Calculated properties

[transition-state theory on r2SCAN+rVV10] TiN(100) (clean surface), reaction [C4H9S]* + CCTBA → [C4H9S]Co2(CO)5(C6H10)* + CO (CCTBA = dicobalt hexacarbonyl tert-butylacetylene) at a full inhibitor layer of butanethiol (bound by BuSH → C4H9S* + ½ H2; 5.6 per nm²), less one molecule per cell,, 1.78 nm² surface unit cell, gas-phase pressure of 10 Pa (remark: not checked against measurements; a structure isn't fully relaxed; from a constrained structure, not a true saddle; the reference layer relaxed to a lower form; with estimated vibrations): log10 of the reactive uptake coefficient at 250 °C = -45.4
[transition-state theory on optB88-vdW//r2SCAN+rVV10] a-SiO₂ slab with 4.1 surface OH per nm², reaction O-H* + Ru(acac)3 → O-Ru(acac)2* + Hacac (Ru(acac)3 = tris(acetylacetonato)ruthenium) at a full inhibitor layer of acetic acid (bound by AcOH + OH* → C2H3O2* + H2O; 3.4 per nm²), less one molecule per cell,, 1.45 nm² surface unit cell, gas-phase pressure of 10 Pa (remark: not checked against measurements; from a constrained structure, not a true saddle; one patch of a glass that a learned potential made; the slab has a lower form; the top may be a constrained point on the way into the layer; with estimated vibrations): log10 of the reactive uptake coefficient at 250 °C = -10.4
[transition-state theory on r2SCAN+rVV10] W (110), bare, reaction Si2Cl6 → Si(SiCl3)Cl2* + Cl* at a full inhibitor layer of (dimethylamino)trimethylsilane (bound by SiMe3(NMe2) → SiC5H14N* + ½ H2; 2.0 per nm²), 1.48 nm² surface unit cell, gas-phase pressure of 10 Pa (remark: not checked against measurements; from a constrained structure, not a true saddle; the inhibitors move aside, over an unknown barrier; the top may be a constrained point on the way into the layer; with estimated vibrations): log10 of the reactive uptake coefficient at 400 °C = -8.4
[transition-state theory on rev-vdW-DF2//r2SCAN+rVV10] bare Mo(110), reaction C4H9S* + H2 → BuSH + H* at a full inhibitor layer of butanethiol (bound by BuSH → C4H9S* + ½ H2; 5.9 per nm²), 1.54 nm² cell, gas at 10 Pa (remark: r2SCAN+rVV10 missed its lab check on layers' densities and losses; a higher saddle may lie on the way; an upper limit): log10 of the reactive uptake coefficient at 250 °C = -13.7